First-principles data

r2SCAN+rVV10 run on NaBa2AcTe4 in P2/m finished: shortest Ac–Te bond length = 3.31 angstrom, shortest Na–Te bond length = 3.31 angstrom, shortest Ba–Te bond length = 3.47 angstrom
r2SCAN run on Zr2Pt2AlSb in I-42d finished: shortest Zr–Pt bond length = 2.66 angstrom, shortest Pt–Al bond length = 2.69 angstrom, shortest Pt–Sb bond length = 2.77 angstrom
r2SCAN+rVV10 run on Cs2CuBrCl6 in I4/mmm finished: shortest Cu–Cl bond length = 2.19 angstrom, shortest Br–Cl bond length = 2.39 angstrom, shortest Cs–Cl bond length = 3.75 angstrom
r2SCAN run on La3Fe2Ge7 in Cmmm finished: shortest Fe–Ge bond length = 2.39 angstrom, shortest La–Ge bond length = 3.10 angstrom